DFT results

Task: estimate the GGA-PBE result for La4ScAlLu2O12 (Cm) (remark: doubtful: the cell and its end members may not have kept one structure).
Answer: energy of mixing from La2ScLuO6 and La2AlLuO6 in the Pm structure 18.13 meV/atom